Within TASK on r²SCAN geometries, SnO2 (P42/mnm) doped on the O site at an atomic ratio Se/(Se+O) of 2.08% (1.1×10²¹ cm⁻³) (periodic array of neutral dopants, at the undoped r2SCAN lattice, site symmetry m, no spin-orbit coupling) (remark: not checked against measurements; another form is close in energy, and other methods may prefer it) is found to have a theoretical mean energy of the lowest Se p level in the gap (above the valence band edge) of 0.330 eV, a theoretical bottom of the lowest Se p level in the gap (above the valence band edge) of 0.31 eV, a theoretical top of the lowest Se p level in the gap (above the valence band edge) of 0.37 eV, a filling of the lowest Se p level in the gap of 100 % and a share on Se of the lowest Se p level in the gap of 26 %.